Simulation summary

Compound	Symmetry	System	Theory	Result
rhombohedral perovskite lanthanum aluminium oxide	-	Ru atom occupying a La lattice site (Ru_La)	r2SCAN	net atomic charge of Ru from Bader analysis, defect charge state +1 1.66 e; net atomic charge of Ru from Bader analysis, defect charge state 0 1.41 e; net atomic charge of Ru from Bader analysis, defect charge state -1 1.02 e; net atomic charge of Ru from Bader analysis, defect charge state -2 0.79 e; net atomic charge of Ru from Bader analysis, defect charge state -3 0.27 e
Aurivillius-phase strontium bismuth tantalum oxide	Cmc21, orthorhombic	Ru atom occupying a Bi lattice site (Ru_Bi)	r2SCAN	net atomic charge of Ru from Bader analysis, defect charge state +5 2.34 e; net atomic charge of Ru from Bader analysis, defect charge state +4 2.28 e; net atomic charge of Ru from Bader analysis, defect charge state +2 2.05 e; net atomic charge of Ru from Bader analysis, defect charge state +1 1.83 e; net atomic charge of Ru from Bader analysis, defect charge state 0 1.56 e; net atomic charge of Ru from Bader analysis, defect charge state -1 1.20 e